Computed values

According to r²SCAN, Ga2 Ni1 Y1 in Cmcm has a bulk modulus of 100 GPa. At the r²SCAN level, W3Fe2Si3 in P63/mcm shows a mean energy of a set of vacancies of 1.65 eV. At the r2SCAN+rVV10 level, the Ge1 Li2 Mg1 Te4(100) surface in I-4 shows a semilocal electron affinity of 4.10 eV and a semilocal ionisation energy of 5.48 eV. At the HSE level, PrZrO2N in P21/c (remark: 4f levels left out) shows a calculated least direct gap of 3.20 eV and a calculated band gap with spin-orbit coupling of 3.19 eV. At the r2SCAN+rVV10 level, Br1 In2 Li1 S3 in R-3m shows a formation energy of -1.02 eV per atom. At the r²SCAN level, Al2 Co1 Ni1 in P4/mmm shows a volume of 11.6 Å³ per atom. At the r²SCAN level, hexagonal InGaO3 shows an elongation of the equilibrium shape of 1.486, a flatness of the equilibrium shape of 1, a share of the equilibrium shape on its main form of face of 47 %, a mean surface energy of the equilibrium shape of 1.33 J/m², a formation energy of a 5 nm particle of -1.845 eV per atom and a sphericity of the equilibrium shape of 0.91. At the r²SCAN level, Aurivillius-phase PbBi2Nb2O9 in Cmc21 shows a density of 8.04 g/cm³, an energy above competing phases of 0 meV/atom and a cohesive energy of 5.43 eV/atom. According to r²SCAN, Ag32 Ru1 Y31 in Im-3m has a bulk modulus of 71 GPa. According to r²SCAN, the Au1 Sc2(101) surface in Pnma has a surface energy of 1.52 J/m². According to r2SCAN+rVV10, Pb3 Y5 in P63/mcm has a mean energy of a set of vacancies of 1.73 eV. According to r²SCAN, the (101) surface of AgIn2I3 in Pnma (remark: perhaps lowered by a distortion) has a surface energy of 0.10 J/m². At the an optimally tuned hybrid (PBE-based) level, Mg1 Na1 O6 W1 Y1 in P21 shows a tuned share of exact exchange at short range of 26.4 % and a spread of the Wannier function that it's tuned on of 1.20 Å². At the r²SCAN level, a neutral O vacancy in Ni2InSbO6 in R3 (O-rich) shows a formation energy of 3.73 eV. At the r2SCAN+U level, 1T-Li2MnO2 shows a net magnetic moment of 0.00 μB per atom. At the HSE level, wurtz-kesterite Cu2ZnSiS4 shows a calculated band gap of 3.06 eV. In the lab, Cu2ZnSiS4 (orthorhombic, wurtzite-derived, Pmn21) shows a band gap of 2.94 eV. According to r²SCAN, In1 Pt1 Sr1 in Pnma has a shear modulus of 28 GPa and a Young's modulus of 74 GPa. According to r²SCAN, Ga1 P1 Pd5 in P4/mmm has a net magnetic moment of 0.00 μB per atom. At the r²SCAN level, the (120) surface of NpRuGa2 in P21/m shows an adsorption energy of whole H2O in r2SCAN of -0.85 eV. According to r²SCAN, Na2 Se4 Si1 Zn1 in I-4 has a density of 3.69 g/cm³, an energy above competing phases of 21 meV/atom and a cohesive energy of 3.26 eV/atom. According to r²SCAN, Ga1 Ge1 Ti6 in P-6m2 has an elongation of the equilibrium shape of 1.05, a flatness of the equilibrium shape of 1, a mean surface energy of the equilibrium shape of 2.01 J/m², a formation energy of a 5 nm particle of -0.143 eV per atom and a sphericity of the equilibrium shape of 0.95. At the r²SCAN level, Ce1 Ge2 Ru2 in I4/mmm shows a volume of 18.2 Å³ per atom. At the r²SCAN level, Ag2 Ce1 Si2 in I4/mmm (remark: the magnetic order is undecided) shows a net magnetic moment of 0.00 μB per atom. At the r²SCAN level, Al6 Cu6 Er1 in Immm shows a formation energy of -0.39 eV per atom.